DFT results

Compound, Functional, Remark, Result
one Se atom on free-standing graphene with one O_4V_2 centre (a divacancy whose 4 rim atoms are O), RPBE-D3(0) on r2SCAN+rVV10 geometries, "r2SCAN+rVV10 missed the one such barrier measured; bonds of the sheet break open; the atom probably desorbs more easily than it passes; partly strain, at r2SCAN+rVV10's lattice constant", penetration barrier through the sheet from the landing site 2.18 eV
one N atom on free-standing graphene with a four-atom hole (one C and its three neighbours), r2SCAN+rVV10, "r2SCAN+rVV10 missed the one such barrier measured; the atom falls into the opening, which then holds it; a hop in from further out wasn't calculated; leaving the opening costs more", penetration barrier through the sheet from the landing site 0.00 eV
Re adatom on a free-standing 1H-MoTe₂ monolayer with a V_Te2 column vacancy (top and bottom Te of the same column missing), RPBE on r2SCAN+rVV10 geometries, not checked against measurements; the path didn't fully converge; may not be converged; leaving the opening costs more, penetration barrier through the sheet from the landing site 0.42 eV
one F atom on free-standing graphene with a six-atom hole (one ring) whose 6 rim atoms each carry one F, HSE06-D3(BJ) on r2SCAN+rVV10 geometries, "r2SCAN+rVV10 missed the one such barrier measured; the atom probably desorbs more easily than it passes; changing places with one of the sheet's atoms may be far easier; changing places with one of the sheet's atoms is probably far easier; partly strain, at r2SCAN+rVV10's lattice constant", penetration barrier through the sheet from the landing site 3.04 eV
"one Nb atom on free-standing monolayer 1T-HfSe2 with two Se vacancies, one in each face and as close as they can be", rev-vdW-DF2 on r2SCAN+rVV10 geometries, not checked against measurements; the empty opening is metastable, penetration barrier through the sheet from the landing site 1.25 eV
one Re atom on free-standing monolayer 1H-NbS2 with one S vacancy in the upper face, RPBE on rev-vdW-DF2 geometries, "not checked against measurements; a trap on the path costs more to leave; from below, a trap on the path costs more to leave", "penetration barrier from above, relative to the landing site 1.49 eV; activation energy for passing through the sheet from below, starting from the landing site 1.01 eV"